| crystal | symmetry | case | theory | density of electronic states g(E) within roughly 0.2 eV on either side of the Fermi level [states/eV per atom] | Fermi-surface average of vF [10⁵ m/s] |
|---|---|---|---|---|---|
| niobium disulfide | R-3m, No. 166 | under biaxial strain of +2.4% in the (0001) plane, other dimensions fixed | SCAN+rVV10 | 0.678 | 4.180 |